First-principles data

compound & space group & system & theory & remark & result \\
\hline
diamond cubic silicon & Fd3̄m & Zn on a lattice site neighboring Ge on a lattice site (Zn_Si–Ge_Si), charge -1, spin 1/2, about Cs symmetry, nucleus: Si with 4 Si at 2.36 Å, 3.81 Å from the atom with the most spin, mean of 2 alike & DD-PBE0 on HSE06 geometries & sensitive to the k-mesh & net spin on the atom (in its Voronoi cell) 0.033 electrons \\
hexagonal lanthanum oxide & - & Si at the La position (Si_La), charge -1, atom: O with 1 Si at 1.73 Å and 3 La at 2.51 to 2.75 Å, 1.7 Å from the defect & PBEsol ΔSCF on r2SCAN geometries & such values missed their lab check & core-level O 1s binding-energy shift (relative to the same site in the perfect crystal) 0.51 eV; core-level O 1s binding-energy shift (relative to the mean over O's sites in the perfect crystal) 0.64 eV \\